compound, space group, system, theory, result
BaCu2, "P6/mmm, #191", -, DFT-PBEsol, formation energy 0.0 eV atom⁻¹
Ca4ZnO5, "I4, #79", +3.6% shear strain between [001] and [110], DFT (r2SCAN), ΔE vs. the undeformed cell 3.882 meV atom⁻¹; shearing stress 2.653 GPa
Hf2InN, "R3m, #160", -, MACE-MPA-0 (machine-learned potential), bulk modulus B 155 GPa
Ga2Al3As5, "Cm, #8", at 2 GPa, DFT (r2SCAN), calculated band gap 1.7 eV